{"compound": "CoNiAg4", "space_group": "P4/mmm", "system": "on the lattice of CoNiCu4", "method": "TM", "D(E) averaged from about 0.2 eV below to about 0.2 eV above EF [states/eV per atom]": 0.461, "spin polarization near EF [%]": -31.38, "highest spin moment of any atom [μ_B]": 1.510}
{"compound": "SrFeCoSi2", "space_group": "I-4m2", "system": "+2.25% biaxial strain in the (001) plane, other dimensions held", "method": "rSCAN", "D(E) averaged from about 0.2 eV below to about 0.2 eV above EF [states/eV per atom]": 0.520}
{"compound": "GaLiNiCa", "space_group": "R3m", "system": "on the lattice of SrNiLiGa", "method": "HSE06", "D(E) averaged from about 0.2 eV below to about 0.2 eV above EF [states/eV per atom]": 0.585}
{"compound": "AgTaGe2", "space_group": "P4/nmm", "method": "TM", "D(E) averaged from about 0.2 eV below to about 0.2 eV above EF [states/eV per atom]": 0.318}
{"compound": "HfZr2C2N", "space_group": "P-3m1", "system": "on the lattice of Zr2NbC2N", "method": "HSE06", "D(E) averaged from about 0.2 eV below to about 0.2 eV above EF [states/eV per atom]": 0.135}
{"compound": "TiCr5", "space_group": "C2/m", "system": "-1.6% biaxial strain in the (010) plane", "method": "HSE06", "D(E) averaged from about 0.2 eV below to about 0.2 eV above EF [states/eV per atom]": 0.458, "E_strain [meV atom⁻¹]": 6.164, "direction-averaged in-plane stress σip (positive for tension) [GPa]": -5.773}
{"compound": "AlGa2Mn3", "space_group": "Cmmm", "method": "PBEsol+SOC", "D(E) averaged from about 0.2 eV below to about 0.2 eV above EF [states/eV per atom]": 0.523, "highest spin moment of any atom [μ_B]": 2.557, "maximum absolute local orbital moment [μ_B]": 0.023}
{"compound": "Tl2Se", "space_group": "P-3m1", "system": "on the lattice of In2Se", "method": "LDA", "D(E) averaged from about 0.2 eV below to about 0.2 eV above EF [states/eV per atom]": 0.204}
{"compound": "YbOCl", "space_group": "R-3m", "system": "at 2 GPa", "method": "rVV10", "D(E) averaged from about 0.2 eV below to about 0.2 eV above EF [states/eV per atom]": 3.920}
{"compound": "VBa2O4", "space_group": "I4/mmm", "system": "+1% biaxial strain in the (100) plane", "method": "vdW-DF2", "D(E) averaged from about 0.2 eV below to about 0.2 eV above EF [states/eV per atom]": 0.484, "spin polarization near EF [%]": 95.83, "highest spin moment of any atom [μ_B]": 0.909}
{"compound": "La2AsTe", "space_group": "P4/mmm", "method": "N12", "D(E) averaged from about 0.2 eV below to about 0.2 eV above EF [states/eV per atom]": 0.523, "mean Fermi speed [10⁵ m/s]": 5.037, "Hill shear modulus [GPa]": 33.14, "Hill-averaged Young's modulus [GPa]": 84.42, "single-crystal elastic constant C11 [GPa]": 105.5, "single-crystal elastic constant C12 [GPa]": 66.16}
{"compound": "TiNbSi4", "space_group": "Amm2", "method": "LDA", "D(E) averaged from about 0.2 eV below to about 0.2 eV above EF [states/eV per atom]": 0.445}
{"compound": "TiHfSi2", "space_group": "Amm2", "method": "optB88-vdW", "D(E) averaged from about 0.2 eV below to about 0.2 eV above EF [states/eV per atom]": 0.315, "mean Fermi speed [10⁵ m/s]": 3.602}
{"compound": "W3Ta2Zr", "space_group": "P2/m", "method": "HSE06", "D(E) averaged from about 0.2 eV below to about 0.2 eV above EF [states/eV per atom]": 0.751}
{"compound": "Ga2Al", "space_group": "Fd-3m", "method": "PBEsol+SOC", "D(E) averaged from about 0.2 eV below to about 0.2 eV above EF [states/eV per atom]": 0.393}
{"compound": "Ni2HfSi2", "space_group": "I4/mmm", "system": "+2% uniaxial strain along [001], other dimensions held", "method": "LDA", "D(E) averaged from about 0.2 eV below to about 0.2 eV above EF [states/eV per atom]": 0.548, "E_strain [meV atom⁻¹]": 4.748, "longitudinal stress in uniaxial tension (+) or compression (−) [GPa]": 5.905}
{"compound": "TiZr2MoN4", "space_group": "Cmmm", "method": "HISS", "D(E) averaged from about 0.2 eV below to about 0.2 eV above EF [states/eV per atom]": 0.166}
{"compound": "Y3Fe2Mg", "space_group": "P4/mmm", "method": "optB88-vdW+SOC", "D(E) averaged from about 0.2 eV below to about 0.2 eV above EF [states/eV per atom]": 0.968, "highest spin moment of any atom [μ_B]": 0.001}
{"compound": "BaSr3Zn2", "space_group": "P4mm", "system": "+2% uniaxial strain along [001]", "method": "v2-sregTM", "D(E) averaged from about 0.2 eV below to about 0.2 eV above EF [states/eV per atom]": 0.880}
{"compound": "In2B3P2Sb3", "space_group": "Imm2", "method": "HSE06", "remark": "doubtful", "D(E) averaged from about 0.2 eV below to about 0.2 eV above EF [states/eV per atom]": 0.136}
{"compound": "NbHf2VC4", "space_group": "Cmmm", "method": "optPBE-vdW", "D(E) averaged from about 0.2 eV below to about 0.2 eV above EF [states/eV per atom]": 0.416}
{"compound": "NiCoRh4La2B2", "space_group": "I4/mmm", "method": "v2-sregTM", "D(E) averaged from about 0.2 eV below to about 0.2 eV above EF [states/eV per atom]": 0.312, "spin polarization near EF [%]": -71.01, "highest spin moment of any atom [μ_B]": 0.837}
{"compound": "Pt2TaSSe5", "space_group": "P3m1", "system": "+1.6% biaxial strain in the (0001) plane, other dimensions held", "method": "HSE06+D3(BJ)", "D(E) averaged from about 0.2 eV below to about 0.2 eV above EF [states/eV per atom]": 0.228, "E_strain [meV atom⁻¹]": 7.353, "direction-averaged in-plane stress σip (positive for tension) [GPa]": 3.614}
{"compound": "VTiSiC3", "space_group": "P3m1", "system": "at 6 GPa", "method": "PBEsol", "D(E) averaged from about 0.2 eV below to about 0.2 eV above EF [states/eV per atom]": 0.420}